Compound	Symmetry	Case	Method	Remark	Result
4H-carborundum	-	N interstitial defect adjacent to an O interstitial defect (N_i–O_i), 4H polytype, charge +2, spin 1/2, about Cs symmetry, nucleus: C with 4 Si at 1.77 to 1.91 Å, 2.78 Å from the atom with the most spin, mean of 2 alike	DD-PBE0 on HSE06 geometries	-	¹³C isotropic hyperfine parameter a_iso 17.0 MHz; ¹³C anisotropic hyperfine parameter b (A∥ = a + 2b) 2.89 MHz; Voronoi spin population of the atom 0.026 electrons
amorphous TiO2 with 4.1 OH per nm²	-	full inhibitor layer of pyridine (bound by pyridine + H* → C5H6N*), 1.46 nm² cell, 1.4 molecules per nm²	r²SCAN+rVV10	one more molecule would fit; one patch of a glass that a learned potential made	maximum pinhole diameter after loss of the most weakly bound molecule 7.6 Å; fractional coverage based on van der Waals radii 0.37; largest gap diameter 6.5 Å; average elevation of the molecules' outermost atoms above the surface 1.5 Å
NH3 adsorbed on amorphous Si3N4 with 4.3 F and 4.3 NH per nm²	-	coverage 0.86 per nm², intact	RPBE-D3//r²SCAN+rVV10	not checked against measurements; one small patch, and a learned potential made the glass; the surface is metastable, as it has a lower form	binding energy to the surface (negative if bound) -0.71 eV
HfO2	Pca21	P on Hf's site, with the pure elements as reservoirs	r²SCAN with HSE06 band edges	not checked against measurements	defect formation energy at mid-gap 7.31 eV; most stable charge state with the Fermi level at midgap 1 e